Simulation summary

With r2SCAN, we obtain for Sb on the Si site at the (011) twin boundary in C54 TiSi2 (solute coverage of one atom per 1.13 nm², a < b < c setting) (remark: not checked against measurements) a min E_seg vs. substitutional solute in bulk TiSi2 (E_seg < 0: segregation favored) of -0.13 eV.